{"compound": "transition state for the gas-phase ligand-exchange reaction TaH(CH3)2Cl2 + BH3 → TaH2(CH3)Cl2 + BH2CH3", "system": "elementary reaction 2 of 2 in the spin-singlet route", "method": "ωB97X-D3(BJ)", "scissile Ta–C bond distance [Å]": 2.48, "Mayer bond index of the Ta-C bond that the reaction cleaves": 0.36, "scissile B–H bond distance [Å]": 1.27, "Mayer bond index of the B-H bond that the reaction cleaves": 0.62, "distance between the Ta and H atoms that become bonded in the reaction [Å]": 2.01, "Mayer bond order of the Ta–H bond formed in the reaction": 0.33}